First-principles data

* CuAl11 (space group C2/m): EAM (force field) incompressibility 80 GPa
* Ba4SbI5 (space group No. 12), (100) surface plane, slab thickness = 10.1 Å: HSE12 calculated band gap 2.3 eV
* Cu12AlAg3 (space group No. 71): EAM (force field) (remark: doubtful: it relaxed to a cell whose proportions differ from the given one's by over 8%) Voigt–Reuss–Hill shear modulus 23.97 GPa, Young's modulus (Voigt–Reuss–Hill average) 67.35 GPa, highest zone-center phonon frequency of the computed cell 285.5 1/cm, isotropic Poisson ratio (VRH) 0.405, speed of sound (longitudinal, polycrystalline) 4.187 km s⁻¹, isotropic aggregate VS 1.672 km s⁻¹
* Ir5Pt (space group No. 123), (110) surface plane, slab thickness = 5.8 Å: DFT-PBEsol density of states within about 0.2 eV of the Fermi energy 1.338 states/eV per atom
* TiTaSb (space group No. 139), neutral tantalum-on-titanium antisite defect, 30-atom simulation cell, with respect to the elemental phases: r2SCAN+SOC (remark: doubtful: it includes the strain energy of another functional's geometry) E_f 1.1 eV
* Cu8Ni4InSn3 (space group No. 107): PET-OMat-S (machine-learned potential) incompressibility 127 GPa
* Ta3Nb8 (space group No. 12), hafnium-for-tantalum substitution (site 1 of 2), Hf doping level: 16.7%: hybrid DFT (HSE06) density of states within about 0.4 eV of the Fermi energy 1.129 states/eV per atom
* MgNiP (space group No. 129): DFT (r2SCAN) V/N 14 A^3/atom
* AuBi2F12 (space group No. 2): rev-vdW-DF2 density of states within about 0.4 eV of the Fermi energy 0.213 states/eV per atom
* Sc2SiS (space group No. 166), (11-20) surface plane, slab thickness = 5.5 Å: DFT-PBEsol γ_surf 1.6 J m-2
* Cs4AsI (space group R-3m): DFT-PBEsol density of states within about 0.4 eV of the Fermi energy 0.593 states/eV per atom
* Ta2Si (space group I4/mcm), Er substituting for Ta, 1 in 16: hybrid DFT (HSE06) density of states within about 0.4 eV of the Fermi energy 0.444 states/eV per atom, DOS spin polarization near EF 0.32 %, net μ_spin per cell 3.094 Bohr magnetons, largest on-site spin moment 3.030 Bohr magnetons
* Ca2Zn4In3Ga (space group P-4m2), neutral Ga-on-In antisite (5-fold site), 30-atom cell: DFT (r2SCAN) average nearest-neighbor outward relaxation at the defect site -0.167 Å, maximum host-atom displacement 0.189 Å
* TaNb2Ge6 (space group C222): MACE-MPA-0 (machine-learned potential) lowest ω_opt(Γ) (< 0 if imaginary) 106.2 1/cm
* Hf4Zr2S3 (space group No. 2): DFT (r2SCAN) density of states within about 0.4 eV of the Fermi energy 0.317 states/eV per atom, Voigt–Reuss–Hill shear modulus 62.79 GPa, Young's modulus (Voigt–Reuss–Hill average) 163.1 GPa, ΔE_mix vs. P-3m1 Zr2S and P-3m1 Hf2S 2.151 meV atom⁻¹, isotropic Poisson ratio (VRH) 0.298, speed of sound (longitudinal, polycrystalline) 4.842 km s⁻¹
* Cu2SnBi (space group P-3m1), (10-10) surface, 11.0 Å film: DFT (r2SCAN) mean nearest-neighbour (NN) spacing 2.592 Å, slab thickness between the outermost nuclei 9.827 Å, shortest interatomic distance 2.443 Å
* BaIr2In9 (space group No. 191), tin-for-indium substitution (10-fold site), 1/18 substitution: vdW-DF-cx (remark: doubtful: it includes the strain energy of another functional's geometry) substitution energy 0.1 eV
* La3Pt4Zn2Cd2 (space group No. 44): BEEF-vdW (remark: doubtful: it includes the strain energy of another functional's geometry) formation energy from the elements -0.8 eV/atom
* Ti3TaAl2C2 (space group No. 156), silver-for-titanium substitution (site 2 of 3), 1/12 substitution: DFT (r2SCAN) substitution energy 4.1 eV
* Ge4Si (space group I41/amd), neutral Ge vacancy (next to 4 Ge), 50-atom cell, Si-rich: DFT (r2SCAN) (remark: doubtful) E_f 3.1 eV
* Zn3Ga5 (space group No. 166): BEEF-vdW density of states within about 0.4 eV of the Fermi energy 0.377 states/eV per atom
* Cd4Se3Te (space group No. 160), (11-20) surface plane, slab thickness = 8.7 Å: DFT-PBEsol IP 5.6 eV
* K2TaNbO6 (space group No. 107): DFT (LDA) ΔE_mix vs. P4mm KNbO3 and P4mm KTaO3 0.944 meV atom⁻¹
* ZrNbZn6 (space group No. 123), neutral zirconium monovacancy, 32 atoms per supercell: TM density of states within about 0.4 eV of the Fermi energy 0.585 states/eV per atom
* CsKAgSb (space group No. 40): DFT-PBEsol incompressibility 17 GPa
* CaMgV4O10 (space group No. 38): r2SCAN+D3(BJ) (remark: doubtful) hole effective mass mh* harmonically averaged over directions 7.681 m_0
* Fe2Zr3Si4 (space group No. 12): DFT (r2SCAN) V/N 15 A^3/atom
* TiV2MoO10 (space group No. 75), neutral oxygen monovacancy (next to 1 Mo and 1 V), 28 atoms per supercell: PBEsol+DMFT long-time d-shell moment in the paramagnet (maximum over sites) 0.909 Bohr magnetons, largest unscreened (instantaneous) d-shell local moment 1.644 Bohr magnetons
* LiZrRhPb (space group F-43m): DFT-PBEsol incompressibility 127 GPa
* cobalt(II) selenide (space group No. 166), isolated sheet, 2-layer: hybrid DFT (HSE06) calculated band gap 0.0 eV
* RuCoCu2 (space group No. 123), (110) surface plane, slab thickness = 3.5 Å: PBEsol+SOC γ_surf 2.2 J m-2
* BaCaPt2Ga2 (space group No. 164), (11-20) surface plane, slab thickness = 6.6 Å: hybrid DFT (HSE06) E_vac − EF 3.0 eV